Calculated properties

| Formula | Case | Method | Remark | Infrared intensity per cell for polarization perpendicular to the surface [km/mol] |
|---|---|---|---|---|
| alpha-cristobalite SiO2 (101) surface carrying 4.9 × 10¹⁴ single silanols/cm² | band of the O-H stretch of hydrogen-bonded OH bonded to Si (one mode per cell) at the reacting site after the step O-MoOCl3* + NH3 → O-MoOCl2(NH2)* + HCl (earlier: MoOCl4 binds at O-H and loses Cl as HCl), lateral cell size 1.6 nm² | DFT-PBEsol | not checked against measurements; the product may have lower forms | 400 |